Calculated properties

crystal & symmetry & case & functional & energy ħω of the lower of the two O modes transverse to the diffusion path (frozen lattice) [meV] & higher O vibrational frequency ħω normal to the jump path in a rigid host lattice [meV] \\
\hline
orthorhombic dimolybdenum carbide & Pbcn, #60 & interstitial O diffusion, highest saddle point along the three-dimensional migration path, O adjacent to 4 Mo and 3 C & r2SCAN & 77 & 88 \\